Simulation summary

Crystal, Symmetry, System, Theory, Mean atomic volume [A^3/atom]
ordered LaAl0.5Ga0.5O3, "R-3, no. 148", at a pressure of 15 GPa, PBE, 10.8
L11 PtCu, R-3m, at 3 GPa, PET-OMAD-S (machine-learned potential), 13.2
ordered AlTe0.5Se0.25S0.25, "P3m1, no. 156", at a pressure of 8 GPa, r2SCAN+D4, 23.1
HfNbSiGeO8, Cm, -, MACE-MPA-0 (machine-learned potential), 11.9
Cd3ZnS4, P-43m, at 1.5 GPa, r²SCAN, 23.2
Y2HfGeO7, "Cm, no. 8", at a pressure of 5 GPa, MACE-MPA-0 (machine-learned potential), 12.3
Au4Pb2P3Sb, Cm, +1% uniaxial strain along [100], PET-MAD-S 1.6 (machine-learned potential), 23.6
Ba2ZrTiO6, Fm-3m, -, LDA+U+SOC, 13.2